Calculations on migration of the S_O–V_O pair in hexagonal La₂O₃ (P-3m1) (q = 0) with r2SCAN (remark: only the highest hops were relaxed with spin polarisation) yield a barrier to migration along, but not necessarily only along, [1 1 0] of 2.73 eV.

With r2SCAN, we obtain for migration of the Cl_O–V_O pair in zircon-type ZrSiO₄ (I4₁/amd) (q = +1) (remark: only the highest hops were relaxed with spin polarisation) a barrier to migration along, but not necessarily only along, [1 0 0] of 4.09 eV.

With r2SCAN, we obtain for La migration by the interstitial mechanism in MgO (Fm-3m) (rock-salt, charge +3) (remark: The forms with the most distant displaced atom had only the larger supercell's lighter search, so a lower path is likelier than usual; Form A was met only in that search, so a lower form is likelier than usual too; In r2SCAN a form with the displaced Mg atom 7.5 Å from the guest lies within 0.3 eV of form A, so the defect may break up before it travels) a 3D migration barrier of 3.81 eV.